Formula  Space group  Functional  Surface energy per unit area [J/m²]
(11-21) CaAg₃Ga₂ surface  #191  r²SCAN  0.78
(210) Ca₂Si₂AsP₃ surface  #5  r²SCAN  0.74